Calculated properties

With HSE06 hybrid DFT, we obtain for Cd4HgS4Se [R3m] an a-axis lattice constant of 4.203 angstrom, a lattice parameter c of 51.48 angstrom, a crystallographic density D_x of 5.423 g cm⁻³, an average nearest-neighbor distance ⟨d_NN⟩ of 2.560 angstrom and a minimum atomic pair distance r_min of 2.544 angstrom. With r2SCAN meta-GGA, we obtain for Sc-site Al (Al_{Sc}) (site 3 of 3) in Sc5InN6 [P2/m] (1 in every 10 substituted) an a-axis lattice constant of 5.528 angstrom, a unit-cell parameter b of 3.195 angstrom, a lattice parameter c of 7.766 angstrom, a mean distance between the dopant and its 6 nearest neighbours of 2.174 angstrom and an atomic volume change ΔΩ/Ω_0 of -2.090 %. With r2SCAN meta-GGA, we obtain for Sn substituting for Ga (next to 4 Sb) in In2Ga2AsSb3 [Amm2] (25% Sn) an a-axis lattice constant of 4.490 angstrom, a unit-cell parameter b of 8.924 angstrom, a lattice parameter c of 12.61 angstrom, a mean distance between the dopant and its 4 nearest neighbours of 2.827 angstrom and an atomic volume change ΔΩ/Ω_0 of 4.127 %. With DFT (PBEsol), we obtain for Ti-site Fe (Fe_{Ti}) in TiS2 [I4_1/amd] (1 in every 8 substituted) an a-axis lattice constant of 6.761 angstrom, a lattice parameter c of 9.472 angstrom, a mean distance between the dopant and its 6 nearest neighbours of 2.300 angstrom and an atomic volume change ΔΩ/Ω_0 of -2.436 %. With r2SCAN meta-GGA, we obtain for Cd2HgS2Te [I-4m2] an a-axis lattice constant of 4.355 angstrom and a lattice parameter c of 18.11 angstrom. Calculations on RhPt6Au [P4/mmm] with r2SCAN meta-GGA yield an a-axis lattice constant of 3.955 angstrom and a lattice parameter c of 7.876 angstrom. Calculations on C substituting for N in Mo3N2 [R-3m] (1 in 14) with r2SCAN meta-GGA yield an a-axis lattice constant of 2.853 angstrom, a lattice parameter c of 23.91 angstrom, a mean distance between the dopant and its 6 nearest neighbours of 2.160 angstrom and an atomic volume change ΔΩ/Ω_0 of 0.288 %. With r2SCAN meta-GGA, we obtain for Ti5MoSe8 [Pm] (intermediate defect pair) an a-axis lattice constant of 9.696 angstrom, a unit-cell parameter b of 7.110 angstrom, a lattice parameter c of 9.888 angstrom and a d_min(Mo–Mo) of 3.555 angstrom.